Calculated properties

| compound | symmetry | system | functional | remark | result |
|---|---|---|---|---|---|
| Ca2Rh2In7Sn | P1 | close pair | GGA-PBEsol | doubtful | energy of the pair relative to the two isolated defects 0.215 eV |
| Mg2InSbO6 | R3 | - | MACE-MPA-0 (machine-learned potential) | - | G_VRH 79.53 GPa; E_VRH 203.9 GPa; elastic tensor component C11 272.4 GPa; elastic tensor component C12 112.2 GPa; elastic tensor component C13 95.92 GPa; elastic tensor component C33 252.8 GPa |
| CaMg₅Sc₄ | P4/mmm | La at the Sc position (next to 8 Mg and 6 Sc), 1 in 16 | OFR2 | doubtful: it includes the strain energy of another functional's geometry | substitutional energy 0.14 eV |
| BiAs3S6 | P21/m | sheet, 1 layer | HSE06+D3 | doubtful: the k-mesh, or the interpolation on it, may be too coarse | energy of cleavage 0.38 J/m^2 |
| Cs₄IrS₄ | C2/m | - | r²SCAN | not the ground state | magnetization M 0.33 μB/atom |
| Ta₂Ti₂Mo₅ | Fmm2 | - | DFT-LDA | doubtful: it includes the strain energy of another functional's geometry | formation energy from the elements -0.11 eV/atom |
| YH₂Cl | P6/mmm | - | PET-MAD-S 1.6 (machine-learned potential) | - | mean atomic volume 16.9 Å³ per atom |
| Au₂Zn₃ | P3̄m1 | - | r2SCAN+D3(BJ) | - | mean atomic volume 16.9 Å³ per atom |
| Ba₃La₄O₉ | R3 | Br at the O position (site 3 of 3), 1 in 18 | PBEsol+D3(BJ) | doubtful: it includes the strain energy of another functional's geometry | substitutional energy 2.69 eV |
| Ti2ZnAl3 | Cmmm | (100) surface, 5.8 Å film | DFT-LDA | - | vacuum work function 3.89 eV |
| ordered Hf₀.₂₅Zr₀.₂₅Ti₀.₅N | R3̄m | - | r²SCAN | - | density of electronic states g(E) within roughly 0.4 eV on either side of the Fermi level 0.380 states/eV per atom |
| In₆AlP₆As | P1 | - | r²SCAN | - | a-axis lattice constant 4.150 Å; b lattice parameter 7.184 Å; unit cell dimension c 12.46 Å |
| Mg₈La (110) | I4/mmm | 13.6 Å film | HSE | - | density of electronic states g(E) within roughly 0.2 eV on either side of the Fermi level 0.521 states/eV per atom |
| Zr₂PdNiCu₂Ga₂ | P4̄m2 | neutral Ni vacancy, 32-atom cell | r2SCAN+rVV10 | - | density of electronic states g(E) within roughly 0.4 eV on either side of the Fermi level 0.423 states/eV per atom |
| LaTaO₄ | Cmc2₁ | Pt at the Ta position, 1 in 4 | DD-r2SCANH | doubtful | computed maximum bandgap in the neighbourhood of the Fermi energy 2.335 eV |
| W | Im-3m | Pd substituting for W, 1 in 32 | r2SCAN+SOC | - | density of electronic states g(E) within roughly 0.4 eV on either side of the Fermi level 0.446 states/eV per atom |